According to HSE06, H interstitial near the amorphous HfO2/amorphous InGa3Zn2O8 interface (host a-InGa3Zn2O8, depth from interface 2: 3.3 Å, bonded neighbors: 1 O at q = +1, 1 O at q = -1) (remark: one site in one model; the H stays a proton, with its electrons on the stack's own atoms; a charge may be bound only by the small cell; this method missed its lab check) has an isotropic HFCC (67Zn) of the atom with the largest spin population, charge state 0 of 325.4 MHz. According to HSE06, an O vacancy near the interface of amorphous HfO2 on amorphous InGaZnO4 (6.4 Å into the amorphous InGaZnO4 from interface 1, at a site bonded to 1 Ga + 2 In + 1 Zn) (remark: one site in one model; this method missed its lab check) has an isotropic HFCC (67Zn) of the atom with the largest spin population, charge state +1 of 467.5 MHz. At the HSE06 level, O vacancy in the vicinity of the a-InGaZn4O7/a-HfO2 interface (a-HfO2 side, 0.2 Å from interface 1, local coordination 2 Hf + 1 Zn) (remark: one site in one model; this method missed its lab check) shows an isotropic HFCC (67Zn) of the atom with the largest spin population, charge state +1 of 357.5 MHz. According to HSE06, O vacancy in the vicinity of the a-InGa3Zn2O8/a-Al2O3 interface (mixed Ga/In/Zn coordination (1/2/1), 6.5 Å inside a-InGa3Zn2O8 from interface 2) (remark: one site in one model; this method missed its lab check) has an isotropic HFCC (67Zn) of the atom with the largest spin population, charge state +1 of 397.0 MHz. According to HSE06, O vacancy decorated with 2 H atoms near the amorphous Al2O3/amorphous InGaZn4O7 interface (depth in a-Al2O3 = 0.7 Å, relative to interface 1) (remark: one site in one model; the passivant doesn't stay bonded at the defect; this method missed its lab check) has an isotropic HFCC (67Zn) of the atom with the largest spin population, charge state +3 of 726.5 MHz.